Calculated properties

formula & symmetry & functional & result \\
\hline
Se$_5$TeW$_3$ (010) & Cmc2$_1$, no. 36 & r2SCAN+rVV10 & surface energy γ 1.24 J m-2 \\
Zn3CrN4 & Pmn21 & DFT (r2SCAN) & calculated density 5.60 g/cm3; signed distance to the hull of all other phases (positive above) -36 meV/atom; energy of cohesion 3.65 eV/atom \\
Ca$_4$Co$_8$GaGe$_7$K & I4mm, no. 107 & hybrid DFT (HSE06) & calculated E$_g$ 0.00 eV \\
Ca2Al2Ge2Te & R-3m & DFT (r2SCAN) & volume per atom 24.4 A^3/atom \\
OsP$_4$Si$_2$ & Pc, no. 7 & DFT (r2SCAN) & volume per atom 16.4 A^3/atom \\
AuO$_4$V & C2/c, no. 15 & DFT (r2SCAN) & formation enthalpy -1.50 eV/atom \\
Ca3C18F2 & Cm & r2SCAN+rVV10 & formation enthalpy -0.55 eV/atom \\
RbSc2Hf5N8 & R-3m & DFT (LDA) & surface area fraction of the dominant form on the equilibrium crystal shape 65 %; degree of elongation of the equilibrium particle shape 1; Wulff shape sphericity Ψ 0.66 \\